hexagonal YRu3B2 [P6/mmm, no. 191] was studied in DFT-r2SCAN, where its D_calc equals 8.76 g cm⁻³, its energy relative to competing phases equals 9 meV per atom, its energy of cohesion equals 6.40 eV per atom and its D(EF) equals 0.60 per eV per atom.

Within r²SCAN+D4, trigonal PtAl2V2Te7 [P3m1, no. 156] is found to have a D_calc of 6.15 g cm⁻³, an energy relative to competing phases of 56 meV per atom and a D(EF) of 0.00 per eV per atom.

rhombohedral LuZnHfN3 [R3m, no. 160] was studied in r²SCAN+rVV10, where its D_calc equals 10.31 g cm⁻³, its energy relative to competing phases equals -16 meV per atom and its energy of cohesion equals 6.11 eV per atom.

Within DFT-r2SCAN, cubic Mg4RhPt6Si6 [Im-3m, no. 229] is found to have a D_calc of 9.96 g cm⁻³, an energy relative to competing phases of 1 meV per atom, an energy of cohesion of 5.20 eV per atom and a D(EF) of 0.17 per eV per atom.

rhombohedral Y3ZrO6 [R-3, no. 148] was studied in r²SCAN+rVV10, where its D_calc equals 5.24 g cm⁻³, its energy relative to competing phases equals 90 meV per atom and its energy of cohesion equals 7.32 eV per atom.

cubic KNdTi2O6 [Fm-3m, no. 225] was studied in r²SCAN+rVV10, where its D_calc equals 5.35 g cm⁻³ and its energy relative to competing phases equals 38 meV per atom.

Within DFT-r2SCAN, Cu3SeS2 [Imm2] is found to have a D_calc of 5.09 g cm⁻³, an energy relative to competing phases of 16 meV per atom, an energy of cohesion of 3.60 eV per atom and a D(EF) of 0.81 per eV per atom.

Within r²SCAN+rVV10, monoclinic Li3SrNiBi5 [C2/m, no. 12] is found to have a D_calc of 8.02 g cm⁻³, an energy relative to competing phases of 53 meV per atom, an energy of cohesion of 2.86 eV per atom and a D(EF) of 0.46 per eV per atom.

Within DFT-r2SCAN, orthorhombic Tl2WO4 (thallium tungstate) [Pnma, no. 62] is found to have a D_calc of 7.65 g cm⁻³, an energy relative to competing phases of 10 meV per atom and an energy of cohesion of 5.11 eV per atom. As measured, Tl2WO4 (hexagonal) has a density of 7.854 g/cm³.

Within r²SCAN+rVV10, ThNi2Sn2 [P4/nmm] is found to have a D_calc of 10.02 g cm⁻³, an energy relative to competing phases of -20 meV per atom, an energy of cohesion of 5.18 eV per atom and a D(EF) of 0.43 per eV per atom.

Within DFT-r2SCAN, Na5CuSb2 [R-3m] is found to have a D_calc of 3.31 g cm⁻³, an energy relative to competing phases of 38 meV per atom and an energy of cohesion of 2.25 eV per atom.

Within rev-vdW-DF2, Al(NH3)Br3 [R3m] is found to have a D_calc of 2.88 g cm⁻³ and an energy relative to competing phases of 8 meV per atom.

Within DFT-r2SCAN, rhombohedral Zn6Mn5Ge3N14 [R3, no. 146] is found to have a D_calc of 5.63 g cm⁻³, an energy relative to competing phases of 118 meV per atom, an energy of cohesion of 3.94 eV per atom and a D(EF) of 0.20 per eV per atom.

monoclinic PbTa2O6 (lead metatantalate) [C2/c, no. 15] was studied in DFT-r2SCAN, where its D_calc equals 9.31 g cm⁻³, its energy relative to competing phases equals 7 meV per atom and its energy of cohesion equals 6.74 eV per atom.

alpha-GaO(OH) [Pnma] (no spin) was studied in r²SCAN+U, where its D_calc equals 5.20 g cm⁻³. Experiment gives GaO(OH) (orthorhombic, Pnma) a density of 5.2 g/cm³.

Within optB86b-vdW, tetragonal Bi2OSe2 [P4/nmm, no. 129] is found to have a D_calc of 8.12 g cm⁻³ and an energy relative to competing phases of 36 meV per atom.